DFT results

PBEsol on HSE06 geometries gives Ag incorporated on the Si sublattice in 3C-silicon carbide in F-43m (3C polytype, charge -1, spin 1, about C3v symmetry, nucleus: Si with 4 C at 1.84 to 1.90 Å, 1.84 Å from the atom with the most spin, mean of 6 alike) (remark: the isotropic part lacks core polarization) an isotropic ²⁹Si hyperfine coupling a of 4.66 MHz and an axial ²⁹Si hyperfine coupling b (A∥ = a + 2b) of -0.31 MHz. PBEsol on HSE06 geometries predicts that the Re interstitial in diamond cubic silicon in Fd-3m (charge 0, spin 1/2, about D2 symmetry, nucleus: Si with 4 Si at 2.35 to 2.39 Å and 1 Re at 2.72 Å, 2.72 Å from the atom with the most spin, mean of 2 alike, the lower in axial coupling's size of 2 such) (remark: not a gapped ground state in this method; rough, as it's sensitive to the k-mesh; the isotropic part lacks core polarization) has an isotropic ²⁹Si hyperfine coupling a of 3.53 MHz and an axial ²⁹Si hyperfine coupling b (A∥ = a + 2b) of -0.13 MHz. r²SCAN on HSE06 geometries gives the C-S pair (C_O–S_O) in low quartz (silica) (charge +1, spin 1/2, about C1 symmetry, nucleus: Si with 3 O at 1.58 to 1.60 Å and 1 S at 2.27 Å, 3.61 Å from the atom with the most spin) (remark: the isotropic part lacks core polarization) an isotropic ²⁹Si hyperfine coupling a of -80.6 MHz and an axial ²⁹Si hyperfine coupling b (A∥ = a + 2b) of -6.09 MHz. r²SCAN on HSE06 geometries predicts that the Al-P pair (Al_Si–P_Si) in disilicon dinitride oxide in Cmc21 (charge -1, spin 1/2, about C1 symmetry, nucleus: Si with 1 O at 1.62 Å and 3 N at 1.70 to 1.72 Å, 3.03 Å from the atom with the most spin) (remark: this charge is never the stable one; the isotropic part lacks core polarization) has an isotropic ²⁹Si hyperfine coupling a of 7.69 MHz and an axial ²⁹Si hyperfine coupling b (A∥ = a + 2b) of -1.58 MHz. DD-PBE0 on HSE06 geometries predicts that the Hf-P pair (Hf_Si–P_Si) in β-silicon nitride (charge 0, spin 1/2, about C1 symmetry, nucleus: Si with 4 N at 1.68 to 1.76 Å, 2.93 Å from the atom with the most spin) (remark: this charge is never the stable one; the isotropic part lacks core polarization) has an isotropic ²⁹Si hyperfine coupling a of 0.11 MHz and an axial ²⁹Si hyperfine coupling b (A∥ = a + 2b) of -3.46 MHz. r²SCAN on HSE06 geometries predicts that the P-Sb pair (P_Ge–Sb_Si) in zincblende Si0.5Ge0.5 (an ordered alloy, charge +1, spin 1/2, about C3v symmetry, nucleus: Si with 4 Ge at 2.40 Å, 10.25 Å from the atom with the most spin, mean of 3 alike) (remark: the isotropic part lacks core polarization) has an isotropic ²⁹Si hyperfine coupling a of -8.30 MHz and an axial ²⁹Si hyperfine coupling b (A∥ = a + 2b) of -0.76 MHz. PBEsol on HSE06 geometries predicts that the Si-Y pair (Si_La–Y_La) in hexagonal lanthanum oxide in P-3m1 (charge 0, spin 1/2, about Cs symmetry, nucleus: Si with 4 O at 1.64 to 1.68 Å, 1 Y at 3.19 Å and 2 La at 3.24 Å, part of the defect, 3.19 Å from the atom with the most spin) (remark: this charge is never the stable one; the isotropic part lacks core polarization) has an isotropic ²⁹Si hyperfine coupling a of -17.3 MHz and an axial ²⁹Si hyperfine coupling b (A∥ = a + 2b) of -0.25 MHz. PBEsol on HSE06 geometries predicts that La on Hf's site next to a vacancy of O in HfSiO4 in I41/amd (charge 0, spin 1/2, about Cs symmetry, nucleus: Si with 3 O at 1.61 to 1.62 Å, with the most spin) (remark: this charge is never the stable one; the isotropic part lacks core polarization) has an isotropic ²⁹Si hyperfine coupling a of -514 MHz and an axial ²⁹Si hyperfine coupling b (A∥ = a + 2b) of -39.7 MHz. PBEsol on HSE06 geometries predicts that the Si-H pair (Si_Hf–H_i) in ordered Hf0.5Zr0.5O2 in Pc (polar orthorhombic phase, Hf and Zr in alternate (001) planes, charge 0, spin 1/2, about C1 symmetry, nucleus: Si with 3 O at 1.64 to 1.66 Å, part of the defect and with the most spin) (remark: this charge is never the stable one; the isotropic part lacks core polarization) has an isotropic ²⁹Si hyperfine coupling a of -1003 MHz and an axial ²⁹Si hyperfine coupling b (A∥ = a + 2b) of -50.3 MHz. DFT-HSE06 predicts that the S-Si pair (S_O–Si_Hf) in monoclinic hafnium oxide in P21/c (charge +1, spin 1/2, on the O site with 4 Hf at a mean 2.20 Å, about C1 symmetry, nucleus: Si with 4 O at 1.66 to 1.83 Å and 1 S at 2.18 Å, part of the defect, 2.18 Å from the atom with the most spin) (remark: this charge is never the stable one; the isotropic part lacks core polarization) has an isotropic ²⁹Si hyperfine coupling a of 8.00 MHz and an axial ²⁹Si hyperfine coupling b (A∥ = a + 2b) of 0.44 MHz. DFT-HSE06 predicts that the La-H pair (La_Zr–H_i) in zirconium silicate in I41/amd (charge +2, spin 1, about C1 symmetry, nucleus: Si with 4 O at 1.60 to 1.64 Å, 1.64 Å from the atom with the most spin) (remark: the defect's images may have set the spin's place; the isotropic part lacks core polarization) has an isotropic ²⁹Si hyperfine coupling a of 14.5 MHz and an axial ²⁹Si hyperfine coupling b (A∥ = a + 2b) of -0.32 MHz.